Computed values

Task: estimate the MS2 result for tetragonal Hf2 O9 Pb3 Ti1 (space group P4/mmm).
Answer: average volume per atom 13.3 Å3/atom

Q: What does PBEsol give for hexagonal Co6 Ge5 Si1 Ti1 (space group P6mm) (ε_[0001] = +1.5%, uniaxial)?
A: The near-Fermi-level density of states (DOS, window half-width ≈ 0.4 eV) is 0.800 states/eV per atom, the spin polarization P close to the Fermi level is -0.66 %, the largest on-site spin moment is 0.246 μB, the energy difference ΔE with respect to the unstrained lattice is 2.867 meV/atom and the uniaxial normal stress (compression negative) is 5.184 GPa.

Task: estimate the LDA result for a free-standing 2D crystal of S1 Se1 Zr1 (+1% in-plane biaxial strain).
Answer: direction-averaged hole mass m$_h$ (harmonic mean) 0.187 m₀, energy difference ΔE with respect to the unstrained lattice 2.272 meV/atom and average in-plane stress σ$_{2D}$ (+ tensile, − compressive) 0.914 N/m

Task: estimate the PET-MAD-S 1.6 (machine-learned potential) result for cubic Mg2 Pd1 (space group Fm$\bar{3}$m).
Answer: lowest Γ-point phonon frequency excluding acoustic modes (imaginary reported as negative) 181.4 cm^-1

Task: estimate the PBEsol result for orthorhombic Nb1 O8 Sc2 Ta1 (space group Pnc2) (remark: doubtful).
Answer: direction-averaged hole mass m$_h$ (harmonic mean) 1.967 m₀

Q: What does PBEsol give for tetragonal ordered AlP$_{0.6}$As$_{0.4}$ (space group I$\bar{4}$m2) (-2.25% biaxial strain parallel to (110), zero out-of-plane strain) (remark: doubtful)?
A: The static k value is 10.6.

Q: What does PBE0@PBE give for rhombohedral O1 Se1 Sr2 (space group R$\bar{3}$m)?
A: The theoretical energy band gap is 3.77 eV.

Task: estimate the PBEsol result for orthorhombic O6 Pb2 Sn1 Ti1 (space group Pmm2).
Answer: lowest Γ-point phonon frequency excluding acoustic modes (imaginary reported as negative) -34.82 cm^-1, mean clamped-ion dielectric constant 6.479 and isotropically averaged refractive index n(λ → ∞) 2.545